DFT results

compound  symmetry  case  method  remark  electron band mass [m_0]
monoclinic C4H11NO2  No. 14  pressure: 4.5 GPa  r²SCAN-L  doubtful  1.18
rhombohedral BePb3S2Se2  No. 160  -  OFR2  -  0.79
monoclinic C2LiSe2  No. 12  -  r²SCAN  -  0.54
C46H26Br6N8O12  P-1  at 2 GPa  vdW-DF2  doubtful  4.85
monoclinic C6H5PO3  No. 11  pressure: 1 GPa  HSE06+D3  doubtful  2.33
In2Si2O7  C2/m  at 3 GPa  LDA  -  0.37
monoclinic cesium magnesium iodide (CsMg2I5)  No. 5  -  HSE12+SOC  -  0.33
monoclinic ruthenium(VIII) oxide  No. 15  -2% equibiaxial strain in (100)  r²SCAN+D3(BJ)  -  2.29
rhombohedral rubidium potassium copper phosphide (RbK2Cu3P2)  No. 166  +2.25% strain along [11-20], no Poisson relaxation  HSE06  doubtful  0.43
monoclinic HfSe4Te  No. 12  -  HSE06+D3(BJ)  doubtful  0.14
tetragonal CdPb4S4Te  No. 87  +1% strain along [100], no Poisson relaxation  PBEsol  -  0.22
rhombohedral sodium cadmium iodide (NaCdI3)  No. 148  -2% equibiaxial strain in (0001)  PBEsol  -  0.25
orthorhombic thallium scandium oxide (TlScO2)  No. 46  -  PBEsol  -  0.54
Zn2OCl2  Fddd  -  mTASK  -  0.39
tetragonal carbon disulphide  No. 136  -  HSE12  -  1.51
ZnAl4As4S  R3m  -  MS2  -  0.35